First-principles data

initially clean GaAs(110) with 8.9 Cl atoms added per nm², recoil ejection of GaCl3 from the surface, kick along the outward normal to the group GaCl3 as a whole, which has 1 Ga-Cl bond to the surface and whose Ga lies 1.78 Å below the highest atom, 1.35 nm² cell at 0 K, one trajectory after a recoil of 0.6829 eV / r2SCAN molecular dynamics / GaCl3 displacement along the outward normal at t = 60.88 fs 0.510 angstrom / GaCl3 displacement along the outward normal at t = 136.79 fs 1.02 angstrom / GaCl3 displacement along the outward normal at t = 226.1 fs 1.51 angstrom / GaCl3 displacement along the outward normal at t = 333.27 fs 2.00 angstrom / GaCl3 displacement along the outward normal at t = 471.7 fs 2.51 angstrom